NPbZr<sub>3</sub> (space group Cmcm, No. 63) / the Boltzmann equation for a metal (on r²SCAN's electron-phonon coupling, with PBEsol's spin-orbit correction) / mean free path of electrons at 300 K in r2SCAN, with any correction for spin-orbit coupling: 4.6 nm / phonon-limited resistivity at 300 K in r2SCAN, with any correction for spin-orbit coupling: 46.32 μΩ cm / resistivity at 300 K of a square wire 8 nm wide in r2SCAN, with any correction for spin-orbit coupling: 28.0 μΩ cm / Drude lifetime of the electrons at 300 K in r2SCAN, with any correction for spin-orbit coupling: 10.3 fs / ratio of the highest to the lowest resistivity by direction: 5.55 / phonon-limited resistivity at 300 K along the best direction: 21.96 μΩ cm